At the r²SCAN+rVV10 with HSE06 band edges level, Sr2B2O5(001) on an AlSb(110) substrate shows an E_v(Sr2B2O5) - E_v(AlSb) of -3.14 eV and an E_c(Sr2B2O5) - E_c(AlSb) of 1.48 eV.

According to HSE06 with r²SCAN's spin-orbit shift, the 2D heterostructure WTe2/PtTeS (remark: unreliable, as it has next to no gap) has a calculated bandgap of PtTeS of 1.23 eV and a calculated bandgap of WTe2 of 1.14 eV.